Calculated properties

When CaCuP (No. 194) (-3% uniaxial strain along [0001]) is calculated with r2SCAN meta-GGA, the mean transverse strain is 0.499 %.

We ran r2SCAN meta-GGA on Cd2Zn3S3Se2 (R3m) (+3% uniaxial strain along [0001]) and found that its mean transverse strain is -0.831 %.

When Cu₂MnGaSe₄ (No. 82) (-1% uniaxial strain along [001]) is calculated with DFT (PBEsol), the mean transverse strain is 0.430 %.

When NbMoS4 (P-6m2) (+0.75% uniaxial strain along [11-20]) is calculated with PBE+D3(BJ), the mean transverse strain is -0.138 %.

When Pb₃S₂Se (No. 139) (+1% uniaxial strain along [001]) is calculated with r2SCAN meta-GGA, the mean transverse strain is -0.106 %.

We ran DFT (PBEsol) on Ba₂H₃NO₆ (No. 189) (+1% uniaxial strain along [0001]) and found that its mean transverse strain is -0.236 %.

We ran DFT (PBE) on CoIr₂Si₆ (No. 164) (+2% uniaxial strain along [1-100]) and found that its mean transverse strain is -0.747 %.

We ran DFT (PBEsol) on In₂GaPAs₂ (No. 156) (+2% uniaxial strain along [0001]) and found that its mean transverse strain is -0.435 %.

We ran DFT (PBEsol) on Ru₂RhPt (No. 156) (-3.6% uniaxial strain along [1-100]) and found that its mean transverse strain is 1.065 %.

We ran r2SCAN meta-GGA on C36 NbCo2 (P63/mmc) (+2.4% uniaxial strain along [1-100]) and found that its mean transverse strain is -0.646 %.

When BaPb₃ (No. 166) (-2% uniaxial strain along [0001]) is calculated with DFT-LDA, the mean transverse strain is 0.579 %.

We ran DFT (PBEsol) on LiFeN (No. 186) (-0.75% uniaxial strain along [0001]) and found that its mean transverse strain is 0.063 %.

We ran DFT (PBE) on Mg₂CdZnO₄ (No. 123) (-1% uniaxial strain along [110]) and found that its mean transverse strain is 0.276 %.

When ordered Sn₀.₂Si₀.₈C (No. 156) (+4.5% uniaxial strain along [11-20]) is calculated with DFT (PBEsol), the mean transverse strain is -0.764 %.

We ran DFT (PBE) on In₂GaAlO₆ (No. 146) (+1% uniaxial strain along [0001]) and found that its mean transverse strain is -0.184 %.

When ScPb2SbO6 (P4/mmm) (-2% uniaxial strain along [110]) is calculated with DFT (PBEsol), the mean transverse strain is 0.512 %.